First-principles data

[r2SCAN on HSE06 geometries] cubic diamond (carbon), S_C–B_C, charge 0, spin 1/2, about Cs symmetry, nucleus: C with 3 C at 1.52 to 1.54 Å and 1 B at 1.55 Å, 2.53 Å from the atom with the most spin (remark: in a test radical the isotropic part was over 25% off the all-electron value): isotropic HFCC for ¹³C = 22.8 MHz, anisotropic ¹³C HFC A_aniso (A∥ = A_iso + 2A_aniso) = 1.52 MHz